First-principles data

Q: What does AM05 give for Rb2CdF2Cl2 [I4/mmm] (at p = 1.5 GPa) (remark: without LO-TO splitting)?
A: The ω_max(Γ) is 325 cm⁻¹.

Q: What does PET-MAD-S 1.6 (machine-learned potential) give for Ba2AgCu [P4/mmm] (remark: without LO-TO splitting)?
A: The ω_max(Γ) is 98 cm⁻¹.

Q: What does BEEF-vdW give for MgYPdGa [F-43m] (remark: without LO-TO splitting)?
A: The ω_max(Γ) is 215 cm⁻¹.

Task: estimate the PET-OMat-S (machine-learned potential) result for SrAuIn2Ge [I4mm] (+1% strain along the [110] axis, no transverse cell relaxation) (remark: without LO-TO splitting).
Answer: ω_max(Γ) 179 cm⁻¹